{"compound": "L12-ordered PtFe3", "method": "PET-OMat-S (machine-learned potential)", "formation energy [eV per atom]": -0.1}
{"compound": "Ni2SnBi", "space_group": "P-6m2", "system": "3 + 3 superlattice", "method": "optB88-vdW", "remark": "doubtful: it includes the strain energy of another functional's geometry", "formation energy [eV per atom]": -0.1}